Formula	Symmetry	Case	Functional	Remark	Result
Li2Si	R-3m	neutral Si on the Li site (13-fold site), silicon-rich, 24 atoms/cell	revPBE	doubtful: it includes the strain energy of another functional's geometry	defect formation energy 0.51 eV
(11-20) CoNiSi4 surface	R-3m	film 5.7 angstroms in thickness	PBEsol	-	work function 4.93 eV
HfWN2	P-6m2	-	PBEsol	-	density of states within about 0.2 eV of the Fermi level 0.392 states/eV per atom; mean Fermi velocity 6.236 10⁵ m/s
WMo3Se3Te5	P3m1	neutral Mo-on-Se antisite (site 2 of 3), 36-atom cell	r2SCAN+rVV10	-	net spin moment of the cell 1.977 μB; largest spin moment on one atom 1.595 μB